Calculated properties

r2SCAN run on thortveitite-type scandium pyrogermanate, P = 9 GPa finished: volume = 11.9 Å³/atom
HISS run on RhFeReGe (F-43m) (remark: doubtful) finished: volume = 13.6 Å³/atom
HSEsol run on SnIn3Ni12 (P4/mmm) finished: N(E) within ~0.4 eV of E_F = 0.280 states/eV per atom, near-E_F spin polarization = 1.49 %, largest on-site spin moment = 0.604 μ_B
r2SCAN run on CrNbMo2W2C6 (Cm), ε_biax = -3.6% in the (001) plane finished: N(E) within ~0.4 eV of E_F = 0.309 states/eV per atom, strain energy = 67.98 meV atom⁻¹, direction-averaged in-plane stress σ_ip (positive for tension) = -31.31 GPa